[BLYP+SOC] Sr2MnO2F2 (I4/mmm), on the lattice of Sr2CuO2F2: net magnetization = 0.47 μ_B/atom
[DFT (LDA)] TiAs (P-6m2, no. 187), (0001)-plane biaxial strain: -1%: net magnetization = 0.30 μ_B/atom
[HSE03] TiAg (Pmma), -1.2% biaxial strain in the (010) plane: net magnetization = 0.75 μ_B/atom
[HISS] CrAu4 (C2/m), +4.5% biaxial strain in the (001) plane: net magnetization = 0.00 μ_B/atom
[DFT (LDA)] NiMn (R-3m, no. 166): net magnetization = 0.00 μ_B/atom
[DFT-HSE06] FeNiO3 (R-3): net magnetization = 0.40 μ_B/atom
[DFT-HSE06] Fe3GaAl2 (P4/mmm, no. 123) (remark: doubtful: it relaxed to a cell whose proportions differ from the given one's by over 8%): net magnetization = 1.35 μ_B/atom
[WC] GaPV2O8 (C2/m, no. 12), lattice fixed to that of AlGaV2O8: net magnetization = 0.17 μ_B/atom
[DFT-HSE06] BaMn2Bi2 (I4/mmm, no. 139), under 2 GPa pressure: net magnetization = 0.00 μ_B/atom
[DFT-HSE06] EuZnSi (P63/mmc, no. 194): net magnetization = 2.34 μ_B/atom
[r²SCAN+rVV10] CrAu5 (Cmmm, no. 65), (001)-plane biaxial strain: -0.75%: net magnetization = 0.00 μ_B/atom
[r²SCAN+rVV10] spinel Ni2GeO4, (001)-plane biaxial strain: -1%: net magnetization = 0.57 μ_B/atom
[DFT-r2SCAN] Na2LiMoF6 (Fm-3m): net magnetization = 0.30 μ_B/atom
[DFT-PBEsol] FrOsF6 (R-3m), +1% biaxial strain in the (10-10) plane: net magnetization = 0.38 μ_B/atom
[revTPSS] Co2NiAl (P4/mmm, no. 123), under 6 GPa pressure: net magnetization = 0.73 μ_B/atom
[DFT-HSE06] Ni3In (Pm-3m): net magnetization = 0.35 μ_B/atom
[DFT-PBEsol] LiLu2RuO6 (P21/c, no. 14), [010] axis strained uniaxially by -0.8%: net magnetization = 0.30 μ_B/atom
[mBEEF] Ce2TeH4 (R-3m): net magnetization = 0.29 μ_B/atom
[optB88-vdW] Cu3Au-type MnNi3: net magnetization = 1.18 μ_B/atom; vs experiment: saturation moment per atom = 1.1 μB (Cu3Au type, 0 K, ordered)
[LAK] Mn2P (P4/nmm, no. 129), lattice fixed to that of Mn2As: net magnetization = 2.61 μ_B/atom
[AM05] MnNi3Ga2 (P-3m1, no. 164), (0001)-plane biaxial strain: -1.5%: net magnetization = 0.64 μ_B/atom
[optB86b-vdW] η-Mn3N2: net magnetization = 0.00 μ_B/atom
[DFT-HSE06] L10 NiFe (P4/mmm, no. 123), [001]–[100] shear strain: +3.6%: net magnetization = 2.06 μ_B/atom; vs experiment: unstrained Fe0.5Ni0.5 (alloy, Fm-3m): saturation moment per atom = 1.56 μB (single crystal, 300 K, disordered, volume magnetization)
[DFT (LDA)] Rh3Au (Pm-3m, no. 221): net magnetization = 0.00 μ_B/atom